Simulation summary

DFT-r2SCAN predicts that a Ti atom (bonded to 1 H at 1.92 Å and 5 N at 2.04 to 2.16 Å; bonded to the added H; 1.9 Å into the electrode from the electrode's outer plane) at interstitial H (3.6 Å into the electrode from the electrode's outer plane) in a stack of amorphous Al2O3 capacitor with TiN(001) electrodes (remark: one small model of the interface; the stack has a lower, rebuilt form) has a titanium net charge from Bader partitioning of the ground-state density of 1.75 e.